Task: estimate the r2SCAN+rVV10 result for a freestanding sheet of In2SSe2 [C2/m] (2-layer).
Answer: EA 4.62 eV

Q: What does DFT (r2SCAN) give for a freestanding sheet of GeP [R3m] (2-layer) (remark: doubtful)?
A: The EA is 4.48 eV.